formula  space group  theory  remark  direct absorption onset at α = 1 μm⁻¹ [eV]  calculated absorption onset energy minus bandgap [eV]  direct absorption onset at α = 10 μm⁻¹ [eV]  absorption coefficient at 589 nm from direct transitions [per μm]  photovoltaic efficiency limit of a 0.5 μm film from direct optical transitions [%]
CaPbSn2Cl8 (calcium lead tin chloride)  P-1, no. 2  r²SCAN shifted to the HSE06 gap with spin–orbit coupling  -  3.55  0.01  3.67  0.00  1.1
PdHfF6 (palladium hafnium fluoride)  P-31c, no. 163  r²SCAN shifted to the HSE06 gap  -  4.44  0.00  4.49  0.00  0.0
CaZn2Ti8O19  P1  r²SCAN shifted to the HSE06 gap  -  4.44  0.10  4.66  0.00  0.0
C10H6Cl6N2Zn  P-4b2  r²SCAN+rVV10 shifted to the HSE06 gap  -  4.53  0.19  4.87  0.00  0.0
C12H16MoO7P  P-1  r²SCAN+rVV10 shifted to the HSE06 gap  -  3.19  0.01  3.31  0.00  2.3
Hf2(PO4)2(SeO4)  Cc, no. 9  r²SCAN shifted to the HSE06 gap  -  5.80  0.24  7.18  0.00  0.0
Fr2BrCl  R-3m, no. 166  r²SCAN+rVV10 shifted to the HSE06 gap  -  5.29  0.09  6.15  0.00  0.0
MgNi2O3 (magnesium nickel oxide)  P-3m1, no. 164  r²SCAN+U shifted to the HSE06 gap  -  5.13  0.12  5.32  0.00  0.0
C22H24O8  P-1  r²SCAN+rVV10 shifted to the HSE06 gap  -  4.17  0.08  4.34  0.00  0.0
(NO2)PF6  Cmmm  r²SCAN+rVV10 shifted to the HSE06 gap  -  5.80  0.23  6.81  0.00  0.0
BaCo3(P2O7)2  P2_1/c, no. 14  r²SCAN+U shifted to the HSE06 gap  -  4.92  0.08  6.87  0.00  0.0
CuMoO3F2  P2_1/m, no. 11  r²SCAN shifted to the HSE06 gap  -  4.33  0.21  4.65  0.00  0.0
RbLaGe(CN2)4  I-4, no. 82  r²SCAN shifted to the HSE06 gap  -  5.47  0.44  5.62  0.00  0.0
CuMgGe2O6  C2/c, no. 15  r²SCAN shifted to the HSE06 gap  -  3.96  0.24  4.81  0.00  0.0
Li2LaIrH8  P-3  r²SCAN shifted to the HSE06 gap  -  3.44  0.48  3.46  0.00  1.3
Sr3Sc2O5Cl2  I4/mmm, no. 139  r²SCAN shifted to the HSE06 gap  -  6.07  0.29  6.42  0.00  0.0
RbSrMgBr5 (rubidium strontium magnesium bromide)  C2/c, no. 15  r²SCAN+rVV10 shifted to the HSE06 gap  -  5.61  0.12  6.48  0.00  0.0
Fr2Tl3F5 (francium thallium fluoride)  C2/m, no. 12  r²SCAN shifted to the HSE06 gap  -  3.69  0.00  4.24  0.00  0.6
RbMg2Cl5 (rubidium magnesium chloride)  Cmcm, no. 63  r²SCAN+rVV10 shifted to the HSE06 gap  -  6.44  0.34  7.32  0.00  0.0
Hg2(CN2)Cl2  P2_1/c, no. 14  r²SCAN shifted to the HSE06 gap  -  3.65  0.57  4.37  0.00  0.8
SrMgCo2F8 (strontium magnesium cobalt fluoride)  P2/m, no. 10  r²SCAN+U shifted to the HSE06 gap  -  5.30  0.11  7.37  0.00  0.0
magnetoplumbite-type PbGa12O19  -  r²SCAN shifted to the HSE06 gap  -  4.80  0.76  5.33  0.00  0.0
C6H16AuBF4N4  C2/c  r²SCAN+rVV10 shifted to the HSE06 gap  -  2.87  0.00  2.87  0.00  6.1
FrRa2Nb3O10 (francium radium niobium oxide)  P4/mmm, no. 123  r²SCAN shifted to the HSE06 gap  -  3.75  0.88  4.15  0.00  0.6
SrCoF6  R-3  r²SCAN+U shifted to the HSE06 gap  -  3.90  0.19  4.82  0.00  0.1
Na2CaThF8 (sodium calcium thorium fluoride)  I-4m2, no. 119  r²SCAN shifted to the HSE06 gap  -  9.38  0.23  9.53  0.00  0.0
C6H8Cl2N4S2  P21/c  r²SCAN+rVV10 shifted to the HSE06 gap  -  3.73  0.22  3.75  0.00  0.4
Zn4MnS5 (zinc manganese sulfide)  Cm, no. 8  r²SCAN shifted to the HSE06 gap  -  3.43  0.07  4.06  0.00  1.6
C12H8N2O4Pd  P21/c  r²SCAN+rVV10 shifted to the HSE06 gap  -  3.55  0.01  4.43  0.00  1.0
Dy2Si2O7  P-1  r²SCAN shifted to the HSE06 gap  4f levels left out  7.00  0.53  7.67  0.00  0.0
Na3BiSiO4(CO3)  P21/m  r²SCAN shifted to the HSE06 gap with spin–orbit coupling  -  3.96  0.03  4.11  0.00  0.0
NbCl4F  P-1, no. 2  r²SCAN+rVV10 shifted to the HSE06 gap  -  3.78  0.08  3.93  0.00  0.4